{"formula": "NbW2Mo2S10", "case": "neutral sulfur vacancy (next to 2 Mo and 1 W) in a sheet, 30-atom host supercell", "xc": "HSE12s", "remark": "doubtful: this k-mesh is coarse for a metal", "workfunction [eV]": 6.0}
{"formula": "Mg6Pd2Cu", "sg": "P-3m1", "case": "(11-20) surface, 4.6 Å film", "xc": "HSE06", "workfunction [eV]": 3.4}
{"formula": "TaNiGa", "sg": "P-62m", "case": "(10-10) surface, thickness t = 16.3 Å", "xc": "HISS", "workfunction [eV]": 4.4}
{"formula": "Rh4Co", "sg": "I4/m", "case": "(110) surface, thickness t = 8.3 Å", "xc": "HISS", "remark": "doubtful", "workfunction [eV]": 4.1}
{"formula": "ScAuSi", "sg": "P-6m2", "case": "(11-20) surface, thickness t = 6.3 Å", "xc": "r2SCAN", "workfunction [eV]": 4.4}
{"formula": "Sc3HfSn2C2", "sg": "P3m1", "case": "(11-20) surface, 5.0 Å film", "xc": "optB88-vdW", "workfunction [eV]": 3.1}
{"formula": "Ta2WCo9", "case": "slab cut parallel to the (0001) plane, ~12 Å thick ({111} of the parent cubic lattice), outermost Co replaced by Ir", "xc": "HSE06", "workfunction [eV]": 5.3}
{"formula": "WAgCu", "case": "slab cut parallel to the (100) plane, about 11 Å thick, with gold in place of the outermost silver", "xc": "BEEF-vdW", "workfunction [eV]": 4.8}
{"formula": "La2SnSe5", "sg": "Pbam", "case": "(100) surface, thickness t = 12.1 Å", "xc": "PBEsol", "remark": "doubtful", "workfunction [eV]": 5.3}
{"formula": "CdHg2Te3", "sg": "F222", "case": "(110) surface, 4.5 Å film", "xc": "r2SCAN", "workfunction [eV]": 4.6}
{"formula": "ordered Sn0.5Ge0.25Si0.25", "sg": "P-3m1", "case": "(10-10) surface, 7.3 Å film with H-terminated surfaces", "xc": "r2SCAN", "workfunction [eV]": 4.2}
{"formula": "Pt2Ag3", "sg": "I4/mmm", "case": "(001) surface, 10.3 Å film", "xc": "v2-sregTM", "workfunction [eV]": 4.6}